- K4BeBi2 (#166): r2SCAN+rVV10 theoretical lowest direct energy gap with spin–orbit effects 0.50 eV
- Sc3Ag2Al (Cmmm): r²SCAN B0 86 GPa
- BaRuF6 (P-1): r²SCAN site-averaged Ru spin moment (incl. induced contributions) 2 Bohr magnetons
- Sr2PdSnO6 (#14): r²SCAN theoretical energy gap 0.94 eV
- Fr3InS3 (#12): r2SCAN+rVV10 average partial charge on francium by Bader partitioning 0.80 e, average partial charge on indium by Bader partitioning 1.25 e, average partial charge on sulfur by Bader partitioning -1.22 e
- ScAl2 (#194): r²SCAN avg. Bader vol. (Sc) 12.9 Å3, avg. Bader vol. (Al) 20.5 Å3
- La2ZnScSe5 (#36): r²SCAN number of 5d electrons per lanthanum atom in filled states 1.8, number of 4f electrons per lanthanum atom in filled states 0.2, occupied La 4f band centre relative to EF -3.04 eV, number of 3d electrons per zinc atom in filled states 10, occupied Zn 3d band centre relative to EF -8.70 eV, number of 3d electrons per scandium atom in filled states 1.7
- Ti3AuC (P21/m): r²SCAN avg. Bader vol. (Ti) 11.6 Å3, avg. Bader vol. (Au) 24.8 Å3, avg. Bader vol. (C) 13.8 Å3
- K3Cu2HP4O14 (#2): HSE06 theoretical smallest direct band-gap energy Eg,dir 4.45 eV
- BaInIO6 (P312): r2SCAN shifted to the HSE06 gap n⊥c (λ = 589 nm) 1.82, refractive index nc at 589 nm 1.79
- Al2MoO4(TeO3)2 (Pnma): r²SCAN formation energy -2.10 eV/atom
- Hf3Rh2CuAl3 (#189): r²SCAN volume 16.6 Å^3/atom